Ag1 Br3 Cl3 K1 Re1 [P1] was studied in AM05, where its maximum atom-resolved spin moment equals 2.268 Bohr magnetons.
Within hybrid DFT (HSE06), the (11-20) face of Cd1 Cl6 Cr1 Tl1 [P312] (6.5 Å slab) is found to have a maximum atom-resolved spin moment of 2.790 Bohr magnetons.
The (11-20) face of O6 Ta2 V1 [P-31m] (5.2 Å slab) was studied in TASK, where its maximum atom-resolved spin moment equals 2.239 Bohr magnetons.
A sheet of NiCl2 [P63mc] (1 layer) was studied in DFT (LDA), where its maximum atom-resolved spin moment equals 1.409 Bohr magnetons and its hole effective mass (harmonic mean over directions) equals 0.797 mₑ.
Re replacing Ta in wolframite-type ScTaO4 (1/4 substitution) was studied in MN15 (remark: doubtful: differences from other cells or methods may come from unequal k-meshes, smearings or other settings), where its maximum atom-resolved spin moment equals 1.779 Bohr magnetons.
A neutral P-site vacancy (site 1 of 2) in K1 Mg2 Na1 P2 [P4mm] (periodic cell with 24 atoms) was studied in DFT (r2SCAN), where its maximum atom-resolved spin moment equals 0.038 Bohr magnetons.
Cl5 Cs2 Ir1 O1 [Cmcm] was studied in r2SCAN+rVV10, where its maximum atom-resolved spin moment equals 0.840 Bohr magnetons.
Ce6 Mg1 Sn1 [P4/mmm] was studied in MS0, where its maximum atom-resolved spin moment equals 1.095 Bohr magnetons.
In experiments on Pt2 Si2 U1 (P4/nmm), the ordered moment is 1.67 μB (for U). Pt2 Si2 U1 [Fmmm] was studied in DFT (PBEsol), where its maximum atom-resolved spin moment equals 1.932 Bohr magnetons.
Within r2SCAN+D3(BJ)-ATM, Cs2 F4 V1 [I4/mmm] (remark: not the ground state) is found to have a maximum atom-resolved spin moment of 2.426 Bohr magnetons.
Within HISS, Gd2BiO2 [I4/mmm] is found to have a maximum atom-resolved spin moment of 6.848 Bohr magnetons.
Within DFT (LDA), the (001) surface of MnGeO3 [C2/c] (10.3 Å film) (remark: not the ground state) is found to have a maximum atom-resolved spin moment of 4.586 Bohr magnetons.